First-principles data

With PBEsol ΔSCF on r2SCAN+rVV10 geometries, we obtain for a surface Al atom (bonded to 3 O, and to Cl of the adsorbate; 0.4 Å above the adsorbate-free surface's top heavy atom; one of 3 alike) beside intact adsorbed GaCl3 on clean (0001) face of Al2O3 in the alpha phase (coverage = 0.73/nm2) (remark: its lab check passed, but had no case like this) an Al 2p3/2 binding energy shift relative to the substrate peak of 0.48 eV.